When the (100) surface of Pt4GeSi (space group C2/m) (6.6 Å film) is calculated with r²SCAN+SOC (remark: doubtful), the DOS near E<sub>F</sub> (about ±0.2 eV) is 0.223 states/eV per atom.
We ran r²SCAN on the (010) monoclinic ordered Ga<sub>0.5</sub>Al<sub>0.5</sub>N surface (space group Cm, no. 8) (film thickness 7.9 Å) (remark: doubtful: it includes the strain energy of another functional's geometry) and found that its surface energy per unit area is 2.20 J/m2.
When the (100) monoclinic TaWSi<sub>4</sub> surface (space group C2/m, no. 12) (film thickness 4.0 Å) is calculated with PBE (remark: doubtful: it includes the strain energy of another functional's geometry), the surface energy per unit area is 2.20 J/m2.
We ran PBEsol on the (010) orthorhombic MgZn<sub>2</sub>O<sub>3</sub> surface (space group Imm2, no. 44) (film thickness 9.7 Å) and found that its electron affinity (EA) is 4.46 eV.
When the (11-20) rhombohedral TiNbC<sub>2</sub> surface (space group R-3m, no. 166) (film thickness 6.2 Å) is calculated with r²SCAN, the electron work function is 3.79 eV.
We ran PBE on LiMg3Ag4 (space group Im-3m) and found that its DOS near E<sub>F</sub> (about ±0.4 eV) is 0.310 states/eV per atom.
We ran PBE on a two-dimensional (2D) nanosheet of CdI2-type FeBr<sub>2</sub> (N = 5 layers) and found that its magnetization M is 1.33 μB per atom.
We ran PBEsol on a two-dimensional (2D) nanosheet of monoclinic HfS<sub>3</sub> (space group P2<sub>1</sub>/m, no. 11) (N = 3 layers) and found that its electron affinity (EA) is 4.93 eV.
We ran r²SCAN on a neutral silicon interstitial (Si<sub>i</sub>) in triclinic ordered Sn<sub>0.25</sub>Si<sub>1.25</sub>Ge<sub>0.5</sub>C (space group P1, no. 1) (calculated in a cell of 24 atoms) and found that its DOS near E<sub>F</sub> (about ±0.4 eV) is 0.110 states/eV per atom.
When the (11-20) rhombohedral CaSiGe surface (space group R3m, no. 160) (film thickness 5.8 Å) is calculated with LDA, the DOS near E<sub>F</sub> (about ±0.2 eV) is 0.792 states/eV per atom.
When an aluminum dopant on a silicon site (Al<sub>Si</sub>) in trigonal Ge<sub>5</sub>Si (space group P3m1, no. 156) (site fraction 1/4) is calculated with PBEsol (remark: doubtful: it includes the strain energy of another functional's geometry), the substitutional energy is 0.30 eV.
We ran PBEsol on the (100) monoclinic Ga<sub>3</sub>As<sub>2</sub>Sb surface (space group C2, no. 5) (film thickness 12.4 Å) and found that its avg. NN distance r<sub>NN</sub> is 2.475 angstrom, its film thickness measured between the outermost atomic centers is 11.04 angstrom and its shortest interatomic distance is 2.417 angstrom.
When a (11-20) surface slab of GaAl<sub>2</sub>Sb<sub>3</sub> (film thickness ~9 Å, {110}-oriented with respect to the parent cubic axes, P in place of the outermost Sb) is calculated with HSE06@PBE, the calculated E<sub>gap</sub> is 1.21 eV.
When the (100) orthorhombic Ni<sub>3</sub>Sn<sub>2</sub> surface (film thickness 14.1 Å) is calculated with PBEsol, the electron work function is 4.55 eV.
When the (010) orthorhombic ZrGa<sub>2</sub> surface (space group Cmmm, no. 65) (film thickness 13.0 Å) is calculated with PBE, the electron work function is 3.86 eV.
When trigonal ordered MgS<sub>0.5</sub>Se<sub>0.5</sub> (space group P3m1, no. 156) is calculated with r²SCAN+D3(BJ), the calculated minimum direct band gap is 3.413 eV.